According to PBEsol on HSE06 geometries, the model's only N atom bonded to two Si in the amorphous Si3N4 in a stack of Si3N4 on the polar faces of GaN (remark: atoms' shifts narrowly missed their lab check; one small model of the interface; includes this model's interface dipole) has an initial-state N 1s binding-energy shift (relative to the mean line inside the GaN) of -1.55 eV.

At the PBEsol on HSE06 geometries level, the model's only N atom bonded to two Al, one Ga and one H in the Al0.25Ga0.75N in a stack of Al0.25Ga0.75N capped with SiO2 on its polar surfaces (remark: atoms' shifts narrowly missed their lab check; one small model of the interface) shows an initial-state N 1s binding-energy shift (relative to the mean line inside the Al0.25Ga0.75N) of -0.12 eV.